First-principles data

Compound; Space group; Functional; Remark; Formation energy [eV/atom]
BiInCuCo; Pmc2₁; DFT (r2SCAN); doubtful: it includes the strain energy of another functional's geometry; 0.29